Computed values

r²SCAN-D4//ωB97X-D3(BJ) predicts that the gas-phase reaction HfI4 + cyclo[OSiH2OSiH2OSiH2OSiH2] → Hf(OSiH2OSiH2OSiH2OSiH2I)I3 (second reactant: a molecular model of a siloxane ring of four Si; surface modeled: silica) (remark: not checked against measurements; the new group bends back onto the metal, which a surface may not allow) has a H(products) − H(reactants) at 298 K of -8.1 kJ/mol.
r2SCAN predicts that vacancy-mediated cadmium diffusion in Ti (titanium) (space group P6_3/mmc, No. 194) (Ti-site substitutional–vacancy pair, vacancy also on the Ti site) (remark: this method missed its lab check on differences between solutes; a structure wasn't relaxed in its final electronic state) has a Q with thermal equilibrium vacancies of 2.82 eV and an activation energy of diffusion at a fixed vacancy concentration of 0.48 eV.
PW6B95-D3(BJ)//ωB97X-D3(BJ) predicts that the gas-phase reaction SnCl2 + CH3C(O)OH → Sn(CH3C(O)O)Cl + HCl (remark: the same calculation in ωB97M-V missed its lab check on activation energies) has a singlet TS enthalpy relative to isolated reactants (T = 298 K) of 1.2 kJ/mol.
HSE06 predicts that a pair made of boron at the silicon position and beryllium at the silicon position in 4H-carborundum (lowest-energy configuration for each charge state) (remark: the pair may not be bound; not checked against measurements) has a charge-state transition level (−/2−) referenced to the VBM of 1.27 eV, a pressure derivative of the (-1/-2) level position above the valence-band maximum of -1 meV/GPa and a pressure derivative of the (-1/-2) level depth below the conduction-band minimum of 4 meV/GPa.
RPBE on rescaled r²SCAN geometries predicts that Al3Pt2 (space group P-3m1, No. 164) has a bulk DOS at the Fermi level of 0.181 states/(eV atom).
r2SCAN gives an O atom (bonded to 2 In and 2 Zn; 3.92 Å from the defect) at interstitial H (charge -1; as a hydroxyl; nearest metals Zn at 2.4 Å, Zn at 2.6 Å, In at 2.7 Å, In at 2.8 Å and In at 2.8 Å) in amorphous In-Zn oxide (In:Zn = 2:1) (remark: such values missed their lab check; a learned potential made the glass; it may ionize in a larger cell; metals trap two of the electrons, and in HSE06 such forms are almost never as stable as charge +1) a nuclear quadrupole coupling constant C_Q of ¹⁷O of 4.52 MHz and an EFG tensor asymmetry of 0.33.
r2SCAN predicts that a free-standing (110) slab, 1.13 nm thick, of CoSi2 (cobalt disilicide) (space group Fm-3m, No. 225) (6 atomic planes, ordered array of 5 Cl adatoms per nm² on the upper surface) has a vertical distance of chlorine above the slab's uppermost atom of 1.78 Å, a minimum distance between adsorbed Cl and its nearest Si neighbor of 2.18 Å and a minimum distance between adsorbed Cl and its nearest Co neighbor of 2.39 Å.
HSE06 gives strontium at the zirconium position in m-zirconium(IV) oxide (overall spin moment 1 μB when the defect charge is -1, 0 μB when it is -2) (remark: one charge is never the lowest (negative U)) a charge-state transition level (−/2−) referenced to the VBM of 1.08 eV and a charge-state transition level (−/2−) under the CBM of 4.21 eV.